DFT results

W2Mo2S5Se3 (P3m1) was studied in r2SCAN+rVV10 (remark: doubtful: it includes the strain energy of another functional's geometry), where its enthalpy of formation equals -0.9 eV per atom.